First-principles data

* CaAs2O6 [#162]: DFT (r2SCAN) shear modulus μ 73 GPa, modulus of elasticity 184 GPa
* NaIn2N2 [R-3m]: r²SCAN+rVV10 shear modulus μ 37 GPa, modulus of elasticity 95 GPa